Formula & Space group & Functional & Remark & Highest zone-center phonon frequency [cm-1] \\
\hline
AuNiSn$_6$ & R$\bar{3}$, rhombohedral & DFT (PBEsol) & without LO-TO splitting & 234 \\
MoNTa & R3m, rhombohedral & DFT (PBEsol) & without LO-TO splitting & 630 \\
Cd$_2$HgSSe$_2$ & P3m1, trigonal & PET-OMat-S (machine-learned potential) & without LO-TO splitting & 237 \\
Ag$_2$Pd$_5$ & C2/c, monoclinic & DFT (PBEsol) & without LO-TO splitting & 214 \\
Au3Ag2 & I4/mmm & EAM (force field) & without LO-TO splitting & 148 \\
As$_2$Rh$_2$Sr & P2$_1$/c, monoclinic & MACE-MPA-0 (machine-learned potential) & without LO-TO splitting & 211 \\
FeHf$_3$Rh$_2$ & P4/mmm, tetragonal & DFT (PBEsol) & without LO-TO splitting & 197 \\
As$_2$In$_2$Mg & P6$_3$/mmc, hexagonal & DFT (PBEsol) & without LO-TO splitting & 242 \\
CoMoTaTi & F$\bar{4}$3m, cubic & SevenNet-0 (machine-learned potential) & without LO-TO splitting & 180 \\
CrS$_8$Sb$_3$ & R$\bar{3}$m, rhombohedral & rVV10 & without LO-TO splitting & 324 \\
CoFeMnV & F$\bar{4}$3m, cubic & SevenNet-l3i5 (machine-learned potential) & without LO-TO splitting & 187 \\
Ti4InSiC2 & P-6m2 & SevenNet-0 (machine-learned potential) & without LO-TO splitting & 541 \\
AuI$_7$Pb$_2$ & P$\bar{1}$, triclinic & PET-OMAD-S (machine-learned potential) & without LO-TO splitting & 187 \\
Sr2MgSb2 & Cmc21 & SevenNet-0 (machine-learned potential) & without LO-TO splitting & 216 \\
Ni$_2$Sn$_3$ & P6$_3$/mmc, hexagonal & DFT (PBEsol) & without LO-TO splitting & 218 \\
Co$_2$Ge$_2$NiPd & P3m1, trigonal & SevenNet-0 (machine-learned potential) & without LO-TO splitting & 259 \\
MgLuAlO4 & R3m & SevenNet-l3i5 (machine-learned potential) & without LO-TO splitting & 714 \\
ZrVSe4 & P2/m & rVV10 & without LO-TO splitting & 251 \\
CuGe$_2$P$_3$ & Cc, monoclinic & PET-OMAD-S (machine-learned potential) & without LO-TO splitting & 383 \\
AgBiF$_4$ & P4/mmm, tetragonal & DFT (PBEsol) & without LO-TO splitting & 361 \\
PdV$_5$ & C2/m, monoclinic & SevenNet-l3i5 (machine-learned potential) & without LO-TO splitting & 252 \\
scandium orthotantalate & P2/m, monoclinic & rVV10 & without LO-TO splitting & 681 \\
PtTe$_4$Y$_5$ & I4/mmm, tetragonal & PET-OMat-S (machine-learned potential) & without LO-TO splitting & 167 \\
TlCuS & P4/nmm & rVV10 & without LO-TO splitting & 244 \\
Pd$_2$W & Immm, orthorhombic & DFT (PBEsol) & without LO-TO splitting & 228 \\
Ge$_3$NbTa$_4$ & I4/mcm, tetragonal & DFT (PBEsol) & without LO-TO splitting & 328 \\
Ba3LaO4 & I4/mmm & DFT (PBEsol) & without LO-TO splitting & 326 \\
MgMo2Si2 & P4/mbm & PET-OMAD-S (machine-learned potential) & without LO-TO splitting & 515 \\
Sc$_4$Y & I4/mmm, tetragonal & DFT (PBEsol) & without LO-TO splitting & 199 \\
CHfInNb & P$\bar{3}$m1, trigonal & SevenNet-0 (machine-learned potential) & without LO-TO splitting & 555 \\
CuTiZr & P4/nmm, tetragonal & MACE-MPA-0 (machine-learned potential) & without LO-TO splitting & 258 \\
BaCF & C2/m, monoclinic & PET-MAD-S 1.6 (machine-learned potential) & without LO-TO splitting & 1909 \\